Calculated properties

RPBE//rev-vdW-DF2 run on surface-bound Mo(NH2) on (001)-oriented, Mo/N-terminated beta-phase Mo2N (remark: the same calculation in rev-vdW-DF2 missed its lab check) finished: formation energy (reference species: Mo(s), NH3(g), H2(g)) = 1.18 eV
r2SCAN+rVV10 run on amorphous InGaZnO4 with 6.9 OH per nm², reaction O-SiH3* + H2O → O-SiH2(OH)* + H2 (co-reactant's ligand exchange; following O-H* + SiH3(NiPr2) → O-SiH3* + HNiPr2; the grafted Si is bonded to one O of the surface), 1.16 nm² cell (remark: one patch of a glass that a learned potential made) finished: q_B(reacting Si, TS) = 3.05 e